Simulation summary

Task: estimate the PBE result for zincblende boron antimonide.
Answer: average volume per atom 18.4 Å3/atom